Simulation summary

We ran DFT-r2SCAN on ordered Hf0.5Ti0.5Au (C2/m, no. 12) (+2.4% axial strain in the [100] direction) and found that its lattice constant a is 9.590 Å, its lattice constant b is 6.184 Å, its lattice constant c is 6.866 Å, its density is 14.08 g/cm³, its mean distance to the nearest neighbour is 2.851 Å and its shortest distance from Hf to its first shell of neighbours is 2.868 Å.
We ran SevenNet-0 (machine-learned potential) on YGeTaO6 (P42nm, no. 102) and found that its lowest optical phonon at the zone centre (negative if imaginary) is 71.31 cm⁻¹.
When TaIrGe (P-43m) is calculated with HISS (remark: doubtful: it includes the strain energy of another functional's geometry), the energy relative to the F-43m order is 363.1 meV/atom.
When HfCo8 (I4/mmm, no. 139) is calculated with MACE-MPA-0 (machine-learned potential), the volume is 11.9 Å³ per atom.